Pd-Ga-Sn compound Pd8GaSn2 [#71] by r²SCAN → density of states at the Fermi energy including spin-orbit interaction 0.36 per eV per atom
Ag-Au-Zn compound Ag6Au2Zn [#12] by r²SCAN → Bader partial charge averaged over Ag sites 0.05 e, Bader partial charge averaged over Au sites -0.41 e, Bader partial charge averaged over Zn sites 0.51 e